Calculated properties

Q: What does r2SCAN with HSE06 band edges give for a substitutional platinum impurity at the niobium site in B-Nb2O5 (using elemental reference phases for the atomic chemical potentials) (remark: not checked against measurements)?
A: The defect formation energy at mid-gap is 9.07 eV and the lowest-formation-energy charge state at midgap is -1 e.

Q: What does ωB97X-D3(BJ) give for the reactant complex of the gas-phase protolysis RhCl3 + CH3CH(CH3)OH → Rh(CH3CH(CH3)O)Cl2 + HCl (singlet) (remark: a ground state's spin is unsure)?
A: The relative entropy at 298 K and 1 bar (vs. separated reactants) is -173.6 J/(mol K).

Task: estimate the HSE06 ΔSCF on r2SCAN+rVV10 geometries result for a surface P atom (bonded to 3 In, and to Si of the adsorbate; 0.4 Å below the adsorbate-free surface's top heavy atom) beside reacted SiHCl3 (split into Cl2HSi (on P) and Cl (on In)) on bare InP(110) (coverage 0.68 per nm²) (remark: its lab check passed, but had no case like this; other products may be lower).
Answer: P 2p3/2 core-level binding energy (CLBE, from the surface's pre-adsorption vacuum level, aligned to one measured peak) 134.06 eV and P 2p3/2 binding energy shift relative to the substrate peak 0.72 eV

Q: What does DFT (r2SCAN) give for an O atom (bonded to 3 In; to 4 In without the defect; 3.78 Å from the defect) at interstitial H (charge -1; as H on metal; nearest metals In at 1.9 Å, In at 2.1 Å, In at 2.9 Å, In at 3.3 Å and In at 3.4 Å) in amorphous In2O3 (remark: such values missed their lab check; a learned potential made the glass; usually not the lowest form at this charge)?
A: The ¹⁷O quadrupolar coupling constant C_Q is -3.46 MHz and the EFG asymmetry parameter η is 0.78.